Computed values

intermediate in the aqueous cleavage of the Si-O bond of Si(OPO(OH)2)(OSiH3)2-OSiH3 (a cluster model of SiO2) by F⁻, 3 further explicit waters, etchant at 1 mol/L, associative path; at this point: adduct by B3LYP-D4/C-PCM => Si–O distance to the leaving group 1.677 angstrom, Si–F distance to the incoming group 1.766 angstrom, angle subtended at the central atom by the added group and the leaving group 89 deg
the second transition state in the aqueous cleavage of the Si-O bond of Si(OSi(OH)3)2(OH)-OSi(OH)3 (a cluster model of SiO2) by OH⁻, 3 further explicit waters, etchant at 1 mol/L, associative path; at this point: H transfer by B3LYP-D4/C-PCM => Si–O distance to the leaving group 1.771 angstrom, unsigned wavenumber of the imaginary mode 595 1/cm